rock-salt ThN; r²SCAN; resistivity at 300 K of a square wire 8 nm wide in r2SCAN 30.6 μΩ cm
NbMo2Ge (P4_2/mmc); r²SCAN; resistivity at 300 K of a square wire 8 nm wide in r2SCAN 37.9 μΩ cm
RbAlSi (P4/nmm); r²SCAN; resistivity at 300 K of a square wire 8 nm wide in r2SCAN 79.6 μΩ cm
KTi2CO2 (P-3m1); r²SCAN; resistivity at 300 K of a square wire 8 nm wide in r2SCAN 32.8 μΩ cm
ordered Zr0.5Ti1.5As (I4mm); r²SCAN; resistivity at 300 K of a square wire 8 nm wide in r2SCAN 41.9 μΩ cm
Ti2TcB2 (P4/mbm); r²SCAN; resistivity at 300 K of a square wire 8 nm wide in r2SCAN 15.9 μΩ cm
Nb2AlSb3 (P-4m2); r²SCAN; resistivity at 300 K of a square wire 8 nm wide in r2SCAN 98.9 μΩ cm
ThSnS (P4/nmm); r²SCAN; resistivity at 300 K of a square wire 8 nm wide in r2SCAN 31.7 μΩ cm
Li3P2 (I4/mmm); r²SCAN; resistivity at 300 K of a square wire 8 nm wide in r2SCAN 49.0 μΩ cm; product of density and phonon-limited resistivity at 300 K 67.0 μΩ cm g/cm³
CaNi3Ga2 (P6/mmm); r²SCAN; resistivity at 300 K of a square wire 8 nm wide in r2SCAN 8.3 μΩ cm
Th2BeAlSi2 (Imm2); r²SCAN; resistivity at 300 K of a square wire 8 nm wide in r2SCAN 32.9 μΩ cm
Ca2N (R-3m); r²SCAN; resistivity at 300 K of a square wire 8 nm wide in r2SCAN 26.2 μΩ cm; product of density and phonon-limited resistivity at 300 K 21.4 μΩ cm g/cm³
V2ReTc (Fm-3m); r²SCAN; resistivity at 300 K of a square wire 8 nm wide in r2SCAN 23.6 μΩ cm
ScMgRh2 (Fm-3m); r²SCAN; resistivity at 300 K of a square wire 8 nm wide in r2SCAN 12.1 μΩ cm
LaOs2SiP (I4mm); r²SCAN; resistivity at 300 K of a square wire 8 nm wide in r2SCAN 24.3 μΩ cm
La3GaN (R-3c); r²SCAN; resistivity at 300 K of a square wire 8 nm wide in r2SCAN 90.1 μΩ cm
CaZr3As4 (Pm-3m); r²SCAN; resistivity at 300 K of a square wire 8 nm wide in r2SCAN 48.6 μΩ cm
ThCoAl (P-62m); r²SCAN; resistivity at 300 K of a square wire 8 nm wide in r2SCAN 38.4 μΩ cm
Ca2Pd2Cd (Immm); r²SCAN; resistivity at 300 K of a square wire 8 nm wide in r2SCAN 15.0 μΩ cm
CaYCdIn (F-43m); r²SCAN; resistivity at 300 K of a square wire 8 nm wide in r2SCAN 37.4 μΩ cm
Li2SrAl4 (R-3m); r²SCAN; resistivity at 300 K of a square wire 8 nm wide in r2SCAN 48.4 μΩ cm
BaPdSb (P63/mmc); r²SCAN; resistivity at 300 K of a square wire 8 nm wide in r2SCAN 35.0 μΩ cm
ZrAl3-type Pd3In (I4/mmm); r²SCAN; resistivity at 300 K of a square wire 8 nm wide in r2SCAN 42.8 μΩ cm
C15 CaAl2 (Fd-3m); r²SCAN; resistivity at 300 K of a square wire 8 nm wide in r2SCAN 27.1 μΩ cm
RaSn3 (P63/mmc); r²SCAN; resistivity at 300 K of a square wire 8 nm wide in r2SCAN 24.5 μΩ cm
Th2PPo (R-3m); r²SCAN; resistivity at 300 K of a square wire 8 nm wide in r2SCAN 34.6 μΩ cm
Li3PdH3 (P4/mmm); r²SCAN; resistivity at 300 K of a square wire 8 nm wide in r2SCAN 33.2 μΩ cm
Ba3Ge2C6H3 (R3m); r²SCAN; resistivity at 300 K of a square wire 8 nm wide in r2SCAN 29.4 μΩ cm
NaCo2P2 (I4/mmm); r²SCAN; resistivity at 300 K of a square wire 8 nm wide in r2SCAN 28.9 μΩ cm
K2Cd2SnAs (P4mm); r²SCAN; resistivity at 300 K of a square wire 8 nm wide in r2SCAN 26.4 μΩ cm
half-Heusler MgCuBi; r²SCAN; resistivity at 300 K of a square wire 8 nm wide in r2SCAN 47.2 μΩ cm
RbY3S4 (R-3m); r²SCAN; resistivity at 300 K of a square wire 8 nm wide in r2SCAN 70.5 μΩ cm